Simulation summary

| crystal | space group | method | cell volume per atom [Å³ per atom] |
|---|---|---|---|
| Mn<sub>3</sub>Ni<sub>2</sub>RhP<sub>3</sub> | Amm2 | r2SCAN | 12.4 |